{"compound": "amorphous phase of In-Ga-Zn-O with 2:1:2 cation stoichiometry", "system": "Zn atom (bonded to 5 O at 1.95 to 2.09 Å), melt-quench model no. 5, without defects", "method": "HSE06 on r2SCAN geometries", "remark": "such values missed their lab check; a learned potential made the glass", "⁶⁷Zn quadrupolar coupling constant C_Q [MHz]": -6.3}
{"compound": "SiH3SiH2SiH2 adsorbed on Co/Si-terminated CoSi(100) precovered with 1.9 (Cp) per nm²", "system": "1.56 nm² cell", "method": "rev-vdW-DF2", "remark": "an adsorbate has partly split", "net charge of the adsorbed species by Bader analysis [e]": -0.01, "work function change upon adsorption, ΔΦ [eV]": 0.00, "harmonic ν_max of the adsorbate [cm^-1]": 2104}
{"compound": "2H-AlN", "system": "Mg_Al–C_N complex, charge +1, spin 1/2, about C1 symmetry, nucleus: N with 4 Al at 1.85 to 1.90 Å, 3.09 Å from the atom with the most spin", "method": "HSE06 hybrid DFT", "remark": "this charge is never the stable one", "¹⁴N Fermi contact hyperfine constant [MHz]": 7.23, "¹⁴N anisotropic hyperfine constant b (A∥ = a + 2b) [MHz]": 2.24, "¹⁴N nuclear quadrupole coupling constant [MHz]": -0.33, "η": 0.52, "site spin magnetisation (Voronoi-cell integration) [electrons]": 0.041, "Ns↑ − Ns↓ in the atom's PAW sphere [electrons]": 0.003}
{"compound": "ligand redistribution SiCl(CH2CH3)(CH3)2(g) + Zn(C2H5)2(g) → SiCl(CH2CH3)2(CH3)(g) + Zn(C2H5)(CH3)(g)", "method": "PBE0-D3(BJ) on a saddle from the learned potential OrbMol-v2", "remark": "not checked against measurements; DFT didn't confirm this saddle", "singlet transition-state energy without ZPE relative to the free reactants [kJ mol⁻¹]": 158.5}
{"compound": "P monomer on monolayer MoTe2", "method": "r2SCAN+rVV10", "nearest Te neighbor distance in the transition-state geometry of the most favorable hop [angstrom]": 2.51, "height h at the TS of the most favorable hop, above the top atom of the clean surface [angstrom]": 1.88, "net Bader charge at the saddle point of the lowest-energy hopping path [e]": -0.26, "size of the adatom's Hirshfeld spin moment at the activated state of the easiest hop [μB]": 0.27}
{"compound": "pristine InP(110)", "system": "N atom (in C6H18N3Ti; bonded to 2 C and Ti; one of 2 alike) of the adsorbed product of the step Ti(NMe2)4 → Ti(NMe2)3* + NMe2*, surface coverage 0.68 nm⁻²", "method": "r2SCAN+rVV10", "remark": "the product may have lower forms", "d_N-C [angstrom]": 1.45, "d_N-Ti [angstrom]": 1.87, "height relative to the topmost heavy atom of the surface before adsorption [angstrom]": 2.9}
{"compound": "Ge(100)-(2×1) with the dangling bond of every dimer atom saturated by one H", "system": "surface Ge atom (bonded to 3 Ge, and to Si of the adsorbate; 0.1 Å above the adsorbate-free surface's top heavy atom) beside the adsorbed product of the step Ge-H* + SiH(NMe2)3 → Ge-SiH(NMe2)2* + HNMe2, surface coverage 0.78 nm⁻²", "method": "HSE06 ΔSCF on r2SCAN+rVV10 geometries", "remark": "its lab check passed, but had no case like this; a 3p hole stands in for the 3d one; the product may have lower forms", "EB(Ge 3d5/2) (adsorbate-free surface E_vac = 0, calibrated to one experimental line) [eV]": 33.59, "ΔBE(Ge 3d5/2) vs. the substrate peak [eV]": -0.12}
{"compound": "Ru(CO)4 on the Al-terminated (100) surface of RuAl precovered with 22.3 Ru/nm²", "system": "in-plane cell area 1.07 nm²", "method": "rev-vdW-DF2", "remark": "the program warned about an electronic state; the layer rearranges into a lower form than its reference; it may split as it lands; the layer has a lower arrangement that the search missed; the layer is metastable", "net charge of the adsorbed species by Bader analysis [e]": -1.17, "work function change upon adsorption, ΔΦ [eV]": 0.76, "harmonic ν_max of the adsorbate [cm^-1]": 2009}
{"compound": "Si-I", "system": "Ni_i–Ga_Si complex, charge 0, spin 1/2, about Cs symmetry, nucleus: Si with 4 Si at 2.34 to 2.36 Å, 4.47 Å from the atom with the most spin, mean of 2 alike", "method": "HSE06 hybrid DFT", "site spin magnetisation (Voronoi-cell integration) [electrons]": 0.016, "Ns↑ − Ns↓ in the atom's PAW sphere [electrons]": 0.001, "p-orbital spin population in the atom's PAW sphere [electrons]": 0.005, "atomic d spin population ρd (PAW sphere) [electrons]": 0.002}
{"compound": "surface reaction Ni(CH2CHCH2)(ads) + O(ads) → Ni(CH2CHCH)(ads) + OH(ads) on Ni(111)", "method": "RPBE//rev-vdW-DF2", "transition-state energy relative to the separately adsorbed reactants [eV]": 1.72}
{"compound": "α-quartz SiO2", "space_group": "#154", "system": "Ga_Si–Ga_Si complex, charge -1, spin 1/2, about C1 symmetry, nucleus: Ga with 4 O at 1.77 to 1.92 Å, part of the defect, 1.92 Å from the atom with the most spin", "method": "HSE06 hybrid DFT", "remark": "the isotropic part lacks core polarization", "principal value of A(⁶⁹Ga) closest to zero [MHz]": -64.9, "intermediate-magnitude principal value of the ⁶⁹Ga hyperfine tensor [MHz]": -67.4, "largest-magnitude principal value of the ⁶⁹Ga hyperfine tensor [MHz]": -70.4}
{"compound": "a-InGaO (In:Ga = 1:5)", "system": "O atom (bonded to 1 In and 2 Ga; 3.32 Å from the defect) at an O vacancy (charge 0; the missing O was bonded to 2 In and 2 Ga; nearest metals Ga at 1.0 Å, Ga at 2.2 Å, In at 2.2 Å, In at 2.8 Å and Ga at 3.2 Å)", "method": "LAK on r2SCAN geometries", "remark": "such values missed their lab check; a learned potential made the glass; the sign means little, as η is near 1", "electric quadrupole coupling constant C_Q of the O-17 nucleus [MHz]": -3.47}
{"compound": "low-density a-InGaZnO4 model with ρ = 5.53 g·cm⁻³", "system": "In atom (with a share of the trapped electrons; neighbours O at 2.17, 2.22 and 2.22 Å; nearest metal Zn at 3.07 Å; 1.48 Å from the defect) at an O vacancy with one H 2.6 Å away (charge -1; as H on metal; the missing O was bonded to 2 In and 1 Zn; the metals nearest to the vacant site are In at 1.5 Å, In at 1.9 Å, Zn at 3.3 Å, Zn at 3.4 Å and Zn at 3.5 Å)", "method": "LAK on r2SCAN geometries", "remark": "such values missed their lab check, which had only other elements; a learned potential made the glass; the structure isn't a minimum in HSE06; metals trap two of the electrons, and in HSE06 such forms are almost never as stable as charge +1", "C_Q(¹¹⁵In) [MHz]": -337, "quadrupole asymmetry parameter η": 0.18}
{"compound": "an isolated pair of neutral Fe and W atoms", "system": "lowest electronic state found, head-on collision, by centre-of-mass energy", "method": "scalar-relativistic CCSD(T)", "remark": "not checked against measurements; lacks spin-orbit coupling, which matters here", "distance of closest approach at 30 eV [angstrom]": 1.249}
{"compound": "glassy Ga2O3", "system": "Ga atom (neighbours O at 1.88, 1.94, 1.96 and 2.11 Å; H at 1.59 Å; nearest metal Ga at 2.88 Å; 1.59 Å from the defect) at an O vacancy holding one H (charge -1; as H on metal; the missing O was bonded to 3 Ga; nearest metals Ga at 1.5 Å, Ga at 1.7 Å, Ga at 2.0 Å, Ga at 3.1 Å and Ga at 3.3 Å)", "method": "HSE06 ΔSCF on r2SCAN geometries", "remark": "not checked against measurements; a learned potential made the glass; metals trap two of the electrons; without the cell's charged background, about 0.2 eV higher per unit of positive charge", "Ga 2p XPS binding energy shift vs. the mean over Ga atoms in the defect-free film [eV]": -0.33}
{"compound": "uncovered (111) face of copper", "system": "C atom (bonded to H and 2 C; one of 2 alike) of intact adsorbed InCp, surface coverage 1.14 nm⁻²", "method": "PBEsol ΔSCF on r2SCAN+rVV10 geometries", "remark": "not checked against measurements", "core-level C 1s binding-energy shift (relative to C bonded to H, 2 C and In in gaseous InCp, after adding the adsorbate-free surface's work function) [eV]": -0.70}
{"compound": "β-Si3N4", "space_group": "P63/m", "system": "P on Si's site next to Ti on Si's site, in its lowest form at each charge", "method": "HSE06 hybrid DFT", "remark": "the supercell may bias an open shell's anisotropy; not checked against measurements", "formation energy change ΔE_form of the defect in charge state 0 for a -1.5% hydrostatic change in cell volume [meV]": 140, "formation energy change ΔE_form of the defect in charge state 0 for a +1.5% hydrostatic change in cell volume [meV]": -143, "change in defect formation energy at -2% biaxial strain in the (001) plane for charge state 0 [meV]": 93, "change in defect formation energy at +2% biaxial strain in the (001) plane for charge state 0 [meV]": -175, "formation enthalpy change of the defect in charge state 0 with uniaxial loading along [100] to -1% strain, preferred orientation [meV]": -18, "formation enthalpy change of the defect in charge state 0 with uniaxial loading along [100] to +1% strain, preferred orientation [meV]": -60}
{"compound": "the reaction CH2CC* → CHCC* + H* on Co/Si-terminated CoSi2(110)", "method": "optB88-vdW//rev-vdW-DF2", "remark": "not checked against measurements", "reaction energy with each species adsorbed separately [eV]": 0.11}
{"compound": "cubic GaP", "system": "Vac_P–Si_Ga complex, charge +1, spin 1/2, about Cs symmetry, nucleus: Ga with 3 P at 2.38 to 2.44 Å, 3.65 Å from the atom with the most spin, mean of 2 alike", "method": "HSE06 hybrid DFT", "remark": "this charge is never the stable one; the isotropic part lacks core polarization", "A_iso(⁶⁹Ga) [MHz]": 387, "dipolar hyperfine coupling T(⁶⁹Ga) (A∥ = A_iso + 2T) [MHz]": 16.8}
{"compound": "abstraction Pt(CH3)2(CO)2(g) + OH(g) → Pt(CH2)(CH3)(CO)2(g) + H2O(g)", "method": "PW6B95-D3(BJ)//ωB97X-D3(BJ)", "remark": "the same calculation in ωB97M-V missed its lab check on transition metals' reaction enthalpies", "ΔH of reaction at 298 K [kJ mol⁻¹]": -81.8}
{"compound": "an O vacancy with added S near the interface of amorphous Al2O3 on β-Ga2O3(-201)", "system": "1.1 Å into the amorphous Al2O3 from interface 1", "method": "HSE06 hybrid DFT", "remark": "one site in one model; a lower structure may be missing; includes a wider rearrangement of the stack; not checked against measurements", "sulfur binding energy (positive when bound, relative to the free atom) for a charge-conserving reaction at q = +2 [eV]": 2.21}
{"compound": "amorphous In-Zn oxide (In:Zn = 1:2)", "system": "In atom (bonded to 5 O; 3.36 Å from the defect) at an O vacancy (charge +2; the missing O was bonded to 2 In and 2 Zn; nearest metals Zn at 2.2 Å, In at 2.5 Å, In at 2.6 Å, Zn at 2.7 Å and Zn at 3.1 Å)", "method": "LAK on r2SCAN geometries", "remark": "such values missed their lab check, which had only other elements; a learned potential made the glass", "C_Q(¹¹⁵In) [MHz]": -138}
{"compound": "a-InGaO (In:Ga = 1:2)", "system": "O atom (bonded to 1 In and 2 Ga; 3.35 Å from the defect) at an O vacancy (charge +2; the missing O was bonded to 3 Ga; nearest metals Ga at 2.0 Å, Ga at 2.1 Å, Ga at 2.2 Å, In at 3.2 Å and Ga at 3.7 Å)", "method": "LAK on r2SCAN geometries", "remark": "such values missed their lab check; a learned potential made the glass; includes a lasting rearrangement of the glass", "electric quadrupole coupling constant C_Q of the O-17 nucleus [MHz]": 4.30}
{"compound": "single Au atom adsorbed on the bare (-111) surface of monoclinic ZrO2", "method": "transition-state theory on r2SCAN+rVV10", "remark": "this method missed its lab check on barriers", "rate constant k_hop(25 °C) per path, second easiest direction [s⁻¹]": 8000, "rate constant k_hop(100 °C) per path, second easiest direction [s⁻¹]": 400000, "rate constant k_hop(250 °C) per path, second easiest direction [s⁻¹]": 3.6e+07, "rate constant k_hop(400 °C) per path, second easiest direction [s⁻¹]": 4.2e+08}